DFT (PBEsol) gives FeCoPt [Imm2, No. 44] a heat of formation of -0.07 eV per atom.
DFT-LDA gives K2Sn2O3 [R-3m] a heat of formation of -1.70 eV per atom.
PET-OMat-S (machine-learned potential) gives C49 HfSi$_2$ [Cmcm, No. 63] a heat of formation of -0.55 eV per atom.
DFT (PBEsol) gives Ba$_2$ZrRuO$_6$ [P4/mmm, No. 123] a heat of formation of -2.63 eV per atom.
WC gives ordered Al$_{1.5}$Ga$_{0.5}$O$_3$ [R3, No. 146] (remark: doubtful: it includes the strain energy of another functional's geometry) a heat of formation of -2.96 eV per atom.
PW91 gives GeSc$_2$Te$_2$S$_2$ [I$\bar{4}$m2, No. 119] (remark: doubtful: it includes the strain energy of another functional's geometry) a heat of formation of -0.94 eV per atom.
DFT (PBEsol) gives ZrTaW$_2$Si$_8$ [C222, No. 21] a heat of formation of -0.45 eV per atom.
DFT (PBEsol) predicts that HfZr$_2$TiS$_4$O$_4$ [C2, No. 5] has a heat of formation of -2.22 eV per atom.
DFT (PBEsol) predicts that Sr$_2$Pt$_5$Cd$_5$ [Amm2, No. 38] has a heat of formation of -0.47 eV per atom.
DFT (PBE) gives Zr$_2$Ti$_3$MoN$_6$ [Cm, No. 8] (remark: doubtful: it includes the strain energy of another functional's geometry) a heat of formation of -1.66 eV per atom.
r2SCAN+D3(BJ) predicts that W$_2$Ti$_2$S$_5$Te$_3$ [Cm, No. 8] has a heat of formation of -0.85 eV per atom.
DFT (PBEsol) predicts that TaPbS$_2$ [P6$_3$/mmc, No. 194] (remark: doubtful: it includes the strain energy of another functional's geometry) has a heat of formation of -0.99 eV per atom.
PET-OMAD-S (machine-learned potential) predicts that PdAuPb$_4$ [I422, No. 97] has a heat of formation of -0.14 eV per atom.
PBE+D3(BJ) gives La$_2$GaAlO$_6$ [R$\bar{3}$, No. 148] (remark: doubtful: it includes the strain energy of another functional's geometry) a heat of formation of -3.02 eV per atom.
SevenNet-0+D3(BJ) (machine-learned potential) predicts that TiSiO$_4$ [P2, No. 3] has a heat of formation of -2.91 eV per atom.
DFT-LDA predicts that Ga2Al3As2SbP2 [Cm] has a heat of formation of -0.37 eV per atom.
DFT (PBE) gives ordered Ta$_{0.75}$Nb$_{0.25}$Bi [C2, No. 5] a heat of formation of 0.49 eV per atom.
DFT (PBE) gives quartz (SiO$_2$) [P3$_2$21, No. 154] (remark: doubtful: it includes the strain energy of another functional's geometry) a heat of formation of -2.80 eV per atom. As measured, it has a formation enthalpy of -910.94 kJ/mol, or -3.1471 eV/atom (alpha, 298 K).
PBE+D3(BJ) predicts that a freestanding sheet of HfSnSe$_4$ [C2/m, No. 12] (1L nanosheet) has a heat of formation of -0.70 eV per atom.
DFT (PBEsol) predicts that AuCu$_3$Sn$_4$ [P$\bar{3}$m1, No. 164] has a heat of formation of -0.11 eV per atom.
PET-OMat-S+D3(BJ) (machine-learned potential) predicts that Mg$_4$Zn$_4$TeSe$_7$ [Pm, No. 6] has a heat of formation of -0.86 eV per atom.
LAK gives Ge$_3$Si$_5$C$_5$Sn$_3$ [Pm, No. 6] a heat of formation of 0.50 eV per atom.
PBE+D3 gives AgCuCl$_2$ [P3m1, No. 156] (remark: doubtful: it includes the strain energy of another functional's geometry) a heat of formation of -0.44 eV per atom.
vdW-DF-cx gives CrSeTe [P3m1, No. 156] (remark: doubtful: it includes the strain energy of another functional's geometry) a heat of formation of -0.28 eV per atom.
r2SCAN meta-GGA predicts that TiGeSi [C2/c, No. 15] (remark: doubtful: it includes the strain energy of another functional's geometry) has a heat of formation of -0.44 eV per atom.
PET-OMat-S (machine-learned potential) gives Al$_2$NP [R3m, No. 160] a heat of formation of -0.70 eV per atom.
DFT (PBE) gives SiGe [P-6m2] (remark: doubtful: it includes the strain energy of another functional's geometry) a heat of formation of 0.04 eV per atom.
PW91 gives ordered Ga$_{0.75}$Al$_{0.25}$P [Amm2, No. 38] (remark: doubtful: it includes the strain energy of another functional's geometry) a heat of formation of -0.49 eV per atom.
DFT (PBE) gives Pb$_6$S$_5$Se [C2/m, No. 12] a heat of formation of -0.55 eV per atom.
DFT (PBEsol) gives hexagonal Y$_2$O$_2$S [P$\bar{3}$m1, No. 164] a heat of formation of -3.31 eV per atom.
DFT (PBEsol) predicts that RuSe2 [Pnnm] (remark: doubtful: it includes the strain energy of another functional's geometry) has a heat of formation of -0.44 eV per atom. In experiments on RuSe2 (Pa-3), the formation enthalpy is -170.55 kJ/mol.
rev-vdW-DF2 predicts that ZrSnS2Se2 [P2/m] has a heat of formation of -0.89 eV per atom.